* bare p(2×2) buckled-dimer (100) surface of silicon modified by adding 10.2 hydrogen atoms per square nanometer, recoil ejection of SiH2 from the surface, outward momentum normal to the surface imparted to the entire SiH₂ moiety, attached via 2 Si–Si bonds with its Si lying 1.27 Å beneath the topmost atom, 1.18 nm² simulation cell, 0 K: r²SCAN molecular dynamics (remark: this method missed its lab check on differences between elements' cohesive energies; the threshold for a recoil of one of its atoms alone could be quite different) recoil ejection threshold 6.41 eV, E_th(recoil)/E_removal(frozen atoms) 1.25